When a Ga atom (bonded to 5 O at 1.86 to 2.00 Å) in amorphous In-Ga-Zn-O (In:Ga:Zn = 1:2:1) (defect-free quenched configuration #3) is calculated with LAK on r2SCAN geometries (remark: such values missed their lab check; a learned potential made the glass), the ⁷¹Ga C_Q is 14.1 MHz. We ran DD-PBE0 on HSE06 geometries on a substitutional N impurity at the O site in monoclinic HfO2 in P21/c (charge +2, spin 1/2, on the O site with 3 Hf at a mean 2.08 Å, about C1 symmetry, nucleus: Hf with 6 O at 2.03 to 2.28 Å and 1 N at 2.14 Å, 2.14 Å from the atom with the most spin) and found that its spin density integrated over the atom's Voronoi cell is -0.005 electrons. We ran r2SCAN+rVV10 on one Co atom on free-standing pristine graphene, at 4% biaxial tension (remark: this method missed its lab check) and found that its binding energy at the most stable site, relative to the free atom (positive = bound) is 1.16 eV, its energy at the top of the pass-through barrier, relative to the atom far from the sheet is 3.26 eV, its adsorption energy at the most stable site relative to bulk Co, negative if more stable than the bulk is 3.74 eV and its formation energy of the pass-through transition state, referenced to bulk Co is 8.16 eV. We ran HSE06 on r2SCAN geometries on a Ga atom (bonded to 5 O; 2.20 Å from the defect) at an O vacancy (charge +2; the missing O was bonded to 1 In, 1 Ga and 2 Zn; nearest metals Zn at 2.1 Å, Zn at 2.2 Å, Ga at 2.2 Å, In at 2.3 Å and Ga at 2.9 Å) in a-InGaZnO4 (cooling rate 3 K/ps) (remark: such values missed their lab check; a learned potential made the glass) and found that its ⁷¹Ga C_Q is 11.4 MHz. When the gas-phase dissociative ionization e⁻ + PhNHMe → C7H8N (SMILES C[N]c1ccccc1) + H⁺ + 2 e⁻ (parent molecule: N-methylaniline) is calculated with r2SCAN-D4//ωB97X-D3(BJ), the thermodynamic threshold (T = 0 K) is 17.17 eV. We ran ωB97X-D3(BJ) on gaseous SOI2 (name: diiodooxosulfur) and found that its harmonic frequency 1 of 6 (lowest to highest) is 91 cm⁻¹, its harmonic frequency 2 of 6 (lowest to highest) is 211 cm⁻¹, its harmonic frequency 3 of 6 (lowest to highest) is 251 cm⁻¹, its harmonic frequency 4 of 6 (lowest to highest) is 392 cm⁻¹, its harmonic frequency 5 of 6 (lowest to highest) is 398 cm⁻¹ and its harmonic frequency 6 of 6 (lowest to highest) is 1248 cm⁻¹. When an O atom (bonded to 1 In, 1 Ga and 2 Zn; 3.58 Å from the defect) at interstitial H (charge -1; as a hydroxyl; nearest metals Zn at 2.4 Å, Zn at 2.4 Å, Ga at 3.1 Å, In at 3.4 Å and Ga at 3.4 Å) in amorphous In-Ga-Zn oxide (In:Ga:Zn = 1:1:4) is calculated with r²SCAN (remark: such values missed their lab check; a learned potential made the glass; metals trap two of the electrons, and in HSE06 such forms are almost never as stable as charge +1), the ¹⁷O quadrupolar coupling constant C_Q is -2.63 MHz and the quadrupolar asymmetry is 0.62. When an O atom (neighbours Ga at 1.82 Å (which has 4 O), Zn at 1.87 Å (4 O), Ga at 1.88 Å (3 O); 3.06 Å from the defect) at an O vacancy (charge 0; the missing O was bonded to 3 Ga; nearest metals Ga at 1.4 Å, Ga at 1.7 Å, Ga at 1.9 Å, Zn at 3.5 Å and Zn at 3.5 Å) in amorphous In-Ga-Zn oxide (In:Ga:Zn = 1:3:2) (1 eV broadening, energy scale calibrated to ZnO's measured peak) is calculated with r2SCAN with half a core hole (remark: not checked against measurements; a learned potential made the glass), the cross section at the 1st of 4 maxima in the O K-edge NEXAFS spectrum is 1.01 Mb, the σ_abs at O K-edge peak 2 of 4 is 1.08 Mb, the O K-edge XANES intensity at the top of peak 3 of 4 (as a cross section) is 1.11 Mb and the oxygen K-edge X-ray absorption cross section at peak 4 of 4 is 0.68 Mb. When the gas-phase reaction AlH(N(CH3)2)2 → AlH(N(CH3)2) + N(CH3)2 is calculated with ωB97M-V//PBE0-D3(BJ) (remark: not checked against measurements), the reaction enthalpy at 298 K is 390.7 kJ/mol. We ran LAK on r2SCAN geometries on InGaZnO4 (R3m) with B on 25% of the Ga sites (3.1×10²¹ cm⁻³) (crystal with Ga and Zn in separate layers, periodic array of neutral dopants, at the undoped r2SCAN lattice, site symmetry 3m, no spin-orbit coupling) (remark: not checked against measurements) and found that its host-band free-carrier count per dopant is 0.00. When one impact of a neutral 25 eV He atom on clean W(100) surface (normal incidence, impact parameters 1.87 Å to top-layer W and 0.60 Å to W at depth 1.5 Å, slab at 0 K, depth measured from the topmost host atom, positive inward) is calculated with r2SCAN molecular dynamics (remark: one trajectory, not a mean), the ΔE_pot at 71.9 fs is 1.66 eV. We ran HSE on the H interstitial near the interfaces of a HfO2/SiO2/Si(001) gate stack (1.6 Å into the amorphous SiO2 from interface 1, the upper (001) face of Si against SiO2, bonded to 1 Si at charge +1, bonded to 1 Si at charge -1, Fermi level at the VBM of Si, against H2 molecules) (remark: one site in one model; not checked against measurements) and found that its formation energy, charge state -1 is 1.30 eV. We ran rev-vdW-DF2//r2SCAN+rVV10 on the reaction O-H* + Mo(NtBu)2(NMe2)2 → O-Mo(NtBu)2(NMe2)* + HNMe2 (Mo(NtBu)2(NMe2)2 = bis(tert-butylimido)bis(dimethylamido)molybdenum) on hydroxylated monoclinic ZrO2(-111), with 4.5 bridging OH per nm² (1.33 nm² cell) (remark: r2SCAN+rVV10 missed its lab check on barriers; a lower path may exist; includes a rearrangement of the surface) and found that its barrier height measured from the adsorbed state is 0.55 eV. When the Ge–H bond-breaking reaction of GeH2(SiH3)–H, a cluster model for SiGe, with HF2⁻(aq) (microsolvated by 3 additional H2O, c(etchant) = 1 mol/L, direct path without an adduct) is calculated with r2SCAN-D4/SMD//B3LYP-D4 (remark: this method missed its lab check; the change with temperature is unreliable; ωB97M-V's barriers for Ge and SiGe are far above those from measured etch rates), the log₁₀(k_TST/s⁻¹) per bond (80 °C, [etchant] = 1 M) is -5.8. When a Si dangling bond (backed by three O) (charge 0; spin moment 1 μB; 4.3 Å into the amorphous SiO2 from the interface; nearest its centre are Si at 0.0 Å, O at 1.6 Å and O at 1.6 Å) in a stack of SiO2 on (110)-oriented Si is calculated with PBEsol on HSE06 geometries (remark: atoms' shifts narrowly missed their lab check; one small model of the interface), the defect-induced initial-state ΔEB(O 1s) for one atom at a distance of 4.2 Å from the defect center is 0.00 eV. When Zn-site-doped ZnO (P63mc, [Zr]/([Zr]+[Zn]) = 6.25%, N_Zr = 2.6×10²¹ cm⁻³) (periodic charge-neutral doping, pristine r2SCAN lattice constants) is calculated with r²SCAN (remark: the same calculation in HSE06 missed its lab check), the change in the electron optical mass on including SOC (rigid bands of the undoped host filled with as many electrons) is 0.0 %.